Computed values

| compound | space group | system | functional | remark | result |
|---|---|---|---|---|---|
| Ta5Ge | P-4m2 | - | r²SCAN | - | density 15.46 g/cm3; energy relative to competing phases 73 meV atom⁻¹; cohesive energy of the solid 7.43 eV per atom; electronic density of states at the Fermi level N(E_F) 0.85 per eV per atom |
| SnCo₈ | I4/mmm | element: Sn | r²SCAN | - | ¹¹⁹Sn Δδ_IS (max − min over sites) 0.00 mm/s; ¹¹⁹Sn quadrupole splitting 0.02 mm/s |
| La3V4Fe3 | P4/nmm | - | r²SCAN | - | density 6.09 g/cm3; energy relative to competing phases 178 meV atom⁻¹; cohesive energy of the solid 4.34 eV per atom; electronic density of states at the Fermi level N(E_F) 0.88 per eV per atom |
| Ta4N | R-3m | - | r²SCAN | - | density 15.84 g/cm3; energy relative to competing phases 289 meV atom⁻¹; cohesive energy of the solid 7.66 eV per atom; electronic density of states at the Fermi level N(E_F) 0.94 per eV per atom |
| Tc₄W(121) surface | I4/m | - | r²SCAN | - | surface formation energy 2.50 J/m^2 |
| ScZnO₂ | P2/m | - | r²SCAN | - | density 3.85 g/cm3; cohesive energy of the solid 5.37 eV per atom |
| PtRh₃Mn₄ | R3̄m | - | r²SCAN | - | largest atom-resolved magnetic moment 3.95 μ_B; volume magnetization μ_0M 0.00 T; magnitude of the spin polarisation of the Fermi-level density of states 0.00 %; energy change from FM to the most stable non-FM ordering -27 meV per magnetic atom |
| IrLi₂TeSe₅ | P2₁/c | - | r²SCAN | - | magnetization M 0.00 μB/atom |
| Ga₃YN₄ | P6₃mc | - | r²SCAN | - | V/N 12.9 Å³ per atom |
| YBi2OsO7 | Amm2 | - | r²SCAN | - | V/N 13.8 Å³ per atom |
| VTiGe | I4/mmm | - | revTPSS | - | V/N 14.7 Å³ per atom |
| InRuO4 | P2/c | - | r²SCAN | with a gain too small to trust | spin rotation per unit length along the spiral propagation direction 125 ° per nm; modulation period of the spiral spin structure 29 Å; spin-spiral turn angle between the closest neighbors that turn, measured from collinear alignment 26 deg |